{"compound": "inverse spinel magnesium gallate", "space_group": "Imma", "system": "(010) face", "method": "r2SCAN", "surface energy [J/m²]": 1.85}
{"compound": "SnPtCa", "space_group": "P6̄2m", "system": "(101̄1) face", "method": "r2SCAN", "surface energy [J/m²]": 0.98}
{"compound": "copper germanate", "space_group": "C2/m", "system": "(100) face, alternative termination", "method": "r2SCAN+U+rVV10", "surface energy [J/m²]": 0.36}
{"compound": "TiBa₂GeO₆", "space_group": "Fm3̄m", "system": "(110) face", "method": "r2SCAN", "surface energy [J/m²]": 1.03}
{"compound": "Zr₃EuC₂N₂", "space_group": "R3̄m", "system": "(011̄5) face", "method": "r2SCAN", "surface energy [J/m²]": 1.81}
{"compound": "Al₇Sb₂Te₈", "space_group": "P1", "system": "(11̄0) face", "method": "r2SCAN+rVV10", "surface energy [J/m²]": 0.33}
{"compound": "Pd₃MnTc₂", "space_group": "P6̄2m", "system": "(213̄0) face", "method": "r2SCAN", "surface energy [J/m²]": 1.96}
{"compound": "AlCo₁₆Nb₁₆Ge₁₂Si₃", "space_group": "I4̄3m", "system": "(100) face, without spin polarization", "method": "r2SCAN", "surface energy [J/m²]": 2.67}
{"compound": "Al₂Sr₃N₄", "space_group": "Pnna", "system": "(111) face", "method": "r2SCAN", "surface energy [J/m²]": 1.11}
{"compound": "Mg3B2N4", "space_group": "P2/c", "system": "(11-1) surface", "method": "r2SCAN", "remark": "may be polar", "surface energy [J/m²]": 0.93}
{"compound": "HfTiMo", "space_group": "P3m1", "system": "(01-12) surface", "method": "r2SCAN", "surface energy [J/m²]": 2.11}
{"compound": "ZrRuBeSi", "space_group": "F-43m", "system": "(311) surface", "method": "PBEsol", "remark": "may be polar", "surface energy [J/m²]": 1.83}
{"compound": "Ru₄Ti₃GaCu₄O₂₄", "space_group": "Immm", "system": "(100) face", "method": "r2SCAN", "surface energy [J/m²]": 0.80}
{"compound": "copper zinc silicon sulfide", "space_group": "C2/m", "system": "(101̄) face", "method": "r2SCAN+rVV10", "surface energy [J/m²]": 0.24}
{"compound": "CdPdSb", "space_group": "F4̄3m", "system": "(211) face", "method": "r2SCAN", "surface energy [J/m²]": 0.87}
{"compound": "Zr5In7Ga5Sn3", "space_group": "F222", "system": "(111) surface", "method": "r2SCAN", "surface energy [J/m²]": 1.04}
{"compound": "Ac₃GeS₂", "space_group": "C2/c", "system": "(131) face", "method": "r2SCAN", "surface energy [J/m²]": 0.63}
{"compound": "Ta₁₁TiHfBi₃O₃₆", "space_group": "P1", "system": "(101̄) face", "method": "r2SCAN", "surface energy [J/m²]": 0.74}
{"compound": "ScGe₄Te₂", "space_group": "R3̄m", "system": "(101̄7) face", "method": "r2SCAN", "surface energy [J/m²]": 0.45}
{"compound": "C3AsN3F8", "space_group": "C2/c", "system": "(20-1) surface", "method": "r2SCAN+rVV10", "surface energy [J/m²]": 0.15}
{"compound": "K3Na3Be4Zn2P6", "space_group": "C2/m", "system": "(11-2) surface", "method": "r2SCAN", "surface energy [J/m²]": 0.64}
{"compound": "GaRe2O6", "space_group": "P-31m", "system": "(20-21) surface", "method": "r2SCAN", "surface energy [J/m²]": 0.85}
{"compound": "ZnNiP", "space_group": "F4̄3m", "system": "(210) face, without spin polarization", "method": "r2SCAN", "surface energy [J/m²]": 0.99}
{"compound": "β-zinc oxalate", "system": "(010) face", "method": "r2SCAN", "surface energy [J/m²]": 0.25}